First-principles data

Compound; Symmetry; Case; Theory; Remark; Result
TaNbMo2C2; P3m1, #156; ordering with P3m1 symmetry, 20% of pairs unlike; DFT-LDA; -; "ρ_calc 10.59 g/cc; avg. NN distance rNN 2.125 angstrom; unit-cell edge length a 3.061 angstrom; lattice parameter c 18.93 angstrom"
Ta3SbO10; Pm, #6; +1.6% strain applied along the [100] axis; DFT (PBEsol); doubtful; CBM effective mass 1.31 m₀